Simulation summary

At the LDA level, SnSi5C6 (P31m) shows a volume of 10.8 Å³ per atom.